Calculated properties

Calculations on InSbO₃ (#160) with r2SCAN yield a lowest optical-branch frequency at the BZ center (negative for an imaginary mode) of 157.0 cm-1, a mean electronic dielectric constant ε∞ of 4.095, an isotropically averaged refractive index n(λ → ∞) of 2.024 and a birefringence Δn (ne − no) of -0.067.
Calculations on HfTiO₄ (#109) (+2.4% uniaxial strain along [001]) with PET-OMat-S+D3(BJ) (machine-learned potential) yield a lowest optical-branch frequency at the BZ center (negative for an imaginary mode) of 27.23 cm-1.
With HSE06, we obtain for Ta₃Pt₄Cu (#47) a lowest optical-branch frequency at the BZ center (negative for an imaginary mode) of 47.52 cm-1.
With r2SCAN, we obtain for Ga2Al3N5 (R3m) a lowest optical-branch frequency at the BZ center (negative for an imaginary mode) of 109.8 cm-1, an average κL at room temperature of 120.2 W/mK, a κ_lat ⊥ c at room temperature of 151.1 W/mK and a κl,avg (300 K, no isotope scattering) of 129.5 W/mK.